{"compound": "a-SiO₂ (4.1 OH/nm²)", "system": "band of the bend of OH bonded to Si (mixed with the Si-O stretch of OH bonded to Si; the lower in wavenumber of 2 such; 3 modes per cell) at the reacting site after the step O-H* + HfCl4 → O-HfCl3* + HCl, A_cell = 1.5 nm²", "method": "r²SCAN+rVV10", "remark": "not checked against measurements; one small patch, and a learned potential made the glass; the product may have lower forms", "out-of-plane IR intensity per cell [km/mol]": 35}